Computed values

We ran rev-vdW-DF2 on the reaction Al(Me-amd)Cl2* → AlCl2* + Me-amd* on Al/Cu-terminated η2-CuAl(001) (axes b < c < a) (Me-amd: N,N'-dimethylacetamidinate) and found that its Al-N distance in the transition state (breaking bond) is 2.61 Å, its magnitude of the transition state's imaginary frequency (rigid slab) is 78 cm-1, its net Bader charge on the adsorbate in the transition state is -0.79 e and its zero-point correction to the forward barrier is -0.03 eV.